revPBE run on GeSi2N4 (Pm), S substituting for N (site 2 of 8), 1 in 16 (remark: doubtful: it includes the strain energy of another functional's geometry) finished: substitution energy = 3.18 eV
PBE run on BiMgLi2 (P4/mmm), Sb_{Bi} defect, on 1 of 8 sublattice sites finished: substitution energy = -0.29 eV
PET-OMAD-S+D3(BJ) (machine-learned potential) run on gallium(II) sulfide (R-3m), Ge_{Ga} defect, (0001)-oriented, in-plane biaxial strain of +2.4%, 1 of 14 sites doped finished: substitution energy = 1.21 eV
BLYP run on α-PbO2-type stannic oxide (Pbcn), Sb_{Sn} defect, on 1 of 8 sublattice sites (remark: doubtful: it includes the strain energy of another functional's geometry) finished: substitution energy = 1.01 eV